Computed values

Calculations on tetragonal C24H24BN (I-42m) with r2SCAN+rVV10 yield a field gradient Vzz (B) of 0.04 ×10²¹ V/m², a field gradient's asymmetry (B) of 0.00, a quadrupole coupling size (B) of 0.039 MHz, a highest NQR line (B) of 0.020 MHz, a field gradient Vzz (N) of -0.088 ×10²¹ V/m² and a field gradient's asymmetry (N) of 0.00. With DFT (r2SCAN), we obtain for monoclinic Ra2YB2O6Cl (P2_1/m) a field gradient Vzz (Y) of 3.24 ×10²¹ V/m², a field gradient's asymmetry (Y) of 0.14, a field gradient Vzz (Cl) of -1.24 ×10²¹ V/m², a field gradient's asymmetry (Cl) of 0.82, a quadrupole coupling size (Cl) of 2.44 MHz and a highest NQR line (Cl) of 1.35 MHz. Calculations on Mg8IrBi2 (C2/m) with DFT (r2SCAN) yield a field gradient Vzz (Bi) of -6.16 ×10²¹ V/m², a field gradient's asymmetry (Bi) of 0.99, a quadrupole coupling size (Bi) of 62.8 MHz and a highest NQR line (Bi) of 9.59 MHz. Calculations on monoclinic Mn3O5B (P2/m) with r2SCAN+U yield a field gradient Vzz (B) of 2.63 ×10²¹ V/m², a field gradient's asymmetry (B) of 0.07, a quadrupole coupling size (B) of 2.58 MHz and a highest NQR line (B) of 1.29 MHz.